DFT (PBEsol) run on orthorhombic AgSSbSe2 (Cmc21) finished: formation energy = -0.05 eV per atom
PET-OMat-S (machine-learned potential) run on orthorhombic AsLiNi2P (Cmcm) finished: formation energy = -0.49 eV per atom